Compound, System, Method, Remark, Result
Ge at the coincidence interface of Mo(110) with Ta-terminated WC-type TaN(0001), "one solute atom per 1.05 nm², matched at 15:14 surface cells, rotated by 0.4°, TaN strained by 1.4% and -0.7%", RPBE, "the same calculation in r2SCAN missed its lab check; an idealized interface, with no sites tried inside the TaN", Rice-Wang change in the work of separation per solute atom (negative if embrittling) (solute on the Mo fracture surface) -1.18 eV
Zn at the coincidence interface of Rh(111) with N-terminated WC-type TaN(0001), "one solute atom per 1.00 nm², matched at 16:13 surface cells, rotated by 13.9°, TaN strained by 1.5% and 1.5%", DFT-PBEsol, "the same calculation in r2SCAN missed its lab check; an idealized interface, with no sites tried inside the TaN; the fracture surfaces are metastable", Rice-Wang change in the work of separation per solute atom (negative if embrittling) (solute on the Rh fracture surface) -0.19 eV
Ti substituting for Ni at the Σ5 (210)[001] symmetric tilt grain boundary in CsCl-type NiAl, one solute atom per 0.73 nm², DFT-r2SCAN, not checked against measurements; the host has moments that may be an artifact, Rice-Wang change in the work of separation per solute atom (negative if embrittling) (solute at its most stable site on either fracture surface) -0.79 eV; change in the work of separation per area (solute at its most stable site on either fracture surface) -0.17 J/m²; free-surface segregation energy from a substitutional site in bulk NiAl (negative if bound) (solute at its most stable site on either fracture surface) -1.88 eV
Co on the Al site at the coincidence interface between RuAl(110) and Ta-terminated TaN(0001) in the WC structure, "interfacial solute density of one atom per 1.51 nm², 6:10 surface cells in coincidence at 24.7°, TaN side strained by 1.6% and -0.5%", DFT-r2SCAN, "this method missed its lab check; an idealized interface, with no sites tried inside the TaN; its electronic state is unsure; the host has moments that may be an artifact; the conductor would break within itself first", Rice-Wang change in the work of separation per solute atom (negative if embrittling) (solute on the TaN fracture surface) 1.51 eV; change in the work of separation per area (solute on the TaN fracture surface) 0.16 J/m²
Mn at the coincidence interface of Mo(110) with N-terminated TiN(111), "one solute atom per 0.98 nm², matched at 14:13 surface cells, rotated by 0.8°, TiN strained by 0.2% and -2.7%", DFT-PBEsol, "the same calculation in r2SCAN missed its lab check; an idealized interface, with no sites tried inside the TiN; the fracture surfaces are metastable", Rice-Wang change in the work of separation per solute atom (negative if embrittling) (solute on the Mo fracture surface) -0.43 eV
Y at the Cu(111)/α-quartz SiO₂(0001) coincidence interface with O-terminated SiO₂, "interfacial solute density of one atom per 0.66 nm², 4:1 surface cells in coincidence at 0°, SiO₂ side strained by 2.8% and 2.8%", RPBE, "the same calculation in r2SCAN missed its lab check; an idealized interface, with no sites tried inside the SiO2; may depend strongly on the coverage; the conductor would break within itself first; the bare oxygen-rich face may have a lower form", Rice-Wang change in the work of separation per solute atom (negative if embrittling) (solute on the Cu fracture surface) 3.20 eV
Y at the (10-11)[1-210] symmetric tilt grain boundary in hcp Ru, one solute atom per 0.66 nm², DFT-r2SCAN, only its sign was checked against measurements, Rice-Wang change in the work of separation per solute atom (negative if embrittling) (solute left where the cleavage finds it) -2.40 eV; change in the work of separation per area (solute left where the cleavage finds it) -0.58 J/m²
S substituting for Al at the coincidence interface of RuAl(110) with N-terminated TiN(111), "one solute atom per 1.64 nm², matched at 13:21 surface cells, rotated by 11.3°, TiN strained by 1.7% and -1.2%", DFT-PBEsol, "the same calculation in r2SCAN missed its lab check; an idealized interface, with no sites tried inside the TiN", Rice-Wang change in the work of separation per solute atom (negative if embrittling) (solute on the TiN fracture surface) 1.72 eV
Cu substituting for Si at the coincidence interface of tetragonal MoSi2(110) with Ta-terminated WC-type TaN(0001), "one solute atom per 0.71 nm², matched at 4:9 surface cells, rotated by 0.1°, TaN strained by 2.8% and 2.5%", DFT-r2SCAN, "this method missed its lab check; an idealized interface, with no sites tried inside the TaN; the host has moments that may be an artifact; the conductor would break within itself first", Rice-Wang change in the work of separation per solute atom (negative if embrittling) (solute on the TaN fracture surface) 0.65 eV; change in the work of separation per area (solute on the TaN fracture surface) 0.15 J/m²
silver at the coincidence-site-lattice interface between ruthenium (0001) and titanium (0001), "1.01 nm² of interface per solute atom, supercell with 16:13 surface cells, rotation angle 13.9°, in-plane strains in Ti of 2.2% and 2.2%", DFT-PBEsol, "the same calculation in r2SCAN missed its lab check; an idealized interface, with no sites tried inside the Ti; a lower structure may exist; the conductor would break within itself first", Rice-Wang change in the work of separation per solute atom (negative if embrittling) (solute on the Ru fracture surface) -0.98 eV
"interfacial Au in the Cu(111)/Ta-TaN(0001) coincidence interface (Ta-terminated TaN, WC structure type)", "interfacial solute density of one atom per 0.66 nm², 4:3 surface cells in coincidence at 30°, TaN side strained by -0.6% and -0.6%", RPBE, "the same calculation in r2SCAN missed its lab check; an idealized interface, with no sites tried inside the TaN; the conductor would break within itself first", Rice-Wang change in the work of separation per solute atom (negative if embrittling) (solute on the TaN fracture surface) -1.16 eV
Mg at the coincidence interface of Rh(111) with Si-terminated 3C-SiC(111), "one solute atom per 0.75 nm², matched at 4:3 surface cells, rotated by 30°, SiC strained by 0.7% and 0.7%", RPBE, "the same calculation in r2SCAN missed its lab check; an idealized interface, with no sites tried inside the SiC; the conductor would break within itself first", Rice-Wang change in the work of separation per solute atom (negative if embrittling) (solute on the Rh fracture surface) -0.30 eV
Ir at a Σ17(530)[001] STGB of bcc Mo, one segregated atom for every 0.87 nm² of boundary, DFT-PBEsol, only its sign in r2SCAN was checked against measurements, Rice-Wang change in the work of separation per solute atom (negative if embrittling) (solute at its most stable site on either fracture surface) 0.19 eV
Ta at the Σ13 (320)[001] symmetric tilt grain boundary in fcc Cu, one solute atom per 0.69 nm², DFT-PBEsol, only its sign in r2SCAN was checked against measurements, Rice-Wang change in the work of separation per solute atom (negative if embrittling) (solute at its most stable site on either fracture surface) 0.44 eV
Zn at the coincidence interface of Ru(0001) with N-terminated WC-type TaN(0001), "one solute atom per 1.01 nm², matched at 16:13 surface cells, rotated by 13.9°, TaN strained by 2.2% and 2.2%", DFT-PBEsol, "the same calculation in r2SCAN missed its lab check; an idealized interface, with no sites tried inside the TaN; the fracture surfaces are metastable", Rice-Wang change in the work of separation per solute atom (negative if embrittling) (solute on the Ru fracture surface) -0.33 eV
Cu_Al substitutional defect at the Al₃Sc(111)/Ru(0001) coincidence-lattice interface, "0.87 nm² of interface per solute atom, supercell with 3:13 surface cells, rotation angle 16.1°, in-plane strains in Ru of 2.7% and 2.7%", DFT-PBEsol, "the same calculation in r2SCAN missed its lab check; an idealized interface, with no sites tried inside the Ru; the conductor would break within itself first", Rice-Wang change in the work of separation per solute atom (negative if embrittling) (solute on the Al3Sc fracture surface) 0.32 eV
"C substituted at Si sites of the B20 CoSi(001)/WC-type TaN(0001) coincidence interface, Ta-terminated on the TaN side", "interfacial solute density of one atom per 1.54 nm², 8:21 surface cells in coincidence at 0°, TaN side strained by -0.5% and -1.5%", RPBE, "the same calculation in r2SCAN missed its lab check; an idealized interface, with no sites tried inside the TaN; the interface was relaxed in a higher electronic state; the host has moments that may be an artifact; the conductor would break within itself first", Rice-Wang change in the work of separation per solute atom (negative if embrittling) (solute on the CoSi fracture surface) 0.94 eV
Ti replacing Mo at the coincidence interface between tetragonal MoSi₂ (110) and β-phase Si₃N₄ (0001), "interfacial solute density of one atom per 0.53 nm², 3:1 surface cells in coincidence at 29.9°, Si₃N₄ side strained by 3.1% and 2.8%", RPBE, "the same calculation in r2SCAN missed its lab check; an idealized interface, with no sites tried inside the Si3N4; the fracture surfaces are metastable", Rice-Wang change in the work of separation per solute atom (negative if embrittling) (solute on the MoSi2 fracture surface) -0.34 eV
W at the coherent interface of Rh(111) with Ru(0001), "one solute atom per 0.75 nm², matched at 1:1 surface cells, rotated by 0°, Ru strained by -0.6% and -0.6%", RPBE, "the same calculation in r2SCAN missed its lab check; an idealized interface, with no sites tried inside the Ru; the conductor would break within itself first", Rice-Wang change in the work of separation per solute atom (negative if embrittling) (solute on the Rh fracture surface) -0.49 eV
Al at the Rh(111)/α-quartz SiO₂(0001) coincidence interface with O-terminated SiO₂, "interfacial solute density of one atom per 0.81 nm², 13:4 surface cells in coincidence at 13.9°, SiO₂ side strained by -1.5% and -1.5%", DFT-PBEsol, "the same calculation in r2SCAN missed its lab check; an idealized interface, with no sites tried inside the SiO2; may depend strongly on the coverage; the fracture surfaces are metastable; the bare oxygen-rich face may have a lower form", Rice-Wang change in the work of separation per solute atom (negative if embrittling) (solute on the Rh fracture surface) 1.71 eV
interstitial O at the coherent interface of C54 TiSi2(001) with O-terminated α-quartz SiO2(0001), "one solute atom per 0.59 nm², matched at 1:1 surface cells, rotated by 0.1°, SiO₂ strained by -2.9% and -3.4%, with a the shortest axis and c the longest", DFT-r2SCAN, "this method missed its lab check; an idealized interface, with no sites tried inside the SiO2; the fracture surfaces are metastable; the host has moments that may be an artifact; the conductor would break within itself first; the bare oxygen-rich face may have a lower form", Rice-Wang change in the work of separation per solute atom (negative if embrittling) (solute on the TiSi2 fracture surface) -1.25 eV; change in the work of separation per area (solute on the TiSi2 fracture surface) -0.34 J/m²
Ge at the coincidence-site interface formed by Ru(0001) and low (α) quartz SiO₂(0001) with O termination, "interfacial solute density of one atom per 0.82 nm², 13:4 surface cells in coincidence at 13.9°, SiO₂ side strained by -0.9% and -0.9%", DFT-PBEsol, "the same calculation in r2SCAN missed its lab check; an idealized interface, with no sites tried inside the SiO2; the fracture surfaces are metastable; the bare oxygen-rich face may have a lower form", Rice-Wang change in the work of separation per solute atom (negative if embrittling) (solute on the Ru fracture surface) -0.53 eV
Cu at the Mo(110)/Si-terminated 3C-SiC(111) coincidence interface, "interfacial solute density of one atom per 0.84 nm², 6:5 surface cells in coincidence at 19.5°, SiC side strained by 2.3% and 0.2%", DFT-r2SCAN, "this method missed its lab check; an idealized interface, with no sites tried inside the SiC", Rice-Wang change in the work of separation per solute atom (negative if embrittling) (solute on the Mo fracture surface) -0.76 eV; change in the work of separation per area (solute on the Mo fracture surface) -0.14 J/m²
Cu substituting for Rh at the coincidence interface of RhAl(110) with O-terminated α-quartz SiO2(0001), "one solute atom per 1.25 nm², matched at 10:6 surface cells, rotated by 0°, SiO2 strained by 0.9% and -1.1%", DFT-r2SCAN, "this method missed its lab check; an idealized interface, with no sites tried inside the SiO2; the partner has distorted; the conductor would break within itself first; the fracture surfaces are metastable; the bare oxygen-rich face may have a lower form", Rice-Wang change in the work of separation per solute atom (negative if embrittling) (solute on the RhAl fracture surface) 0.40 eV; change in the work of separation per area (solute on the RhAl fracture surface) 0.05 J/m²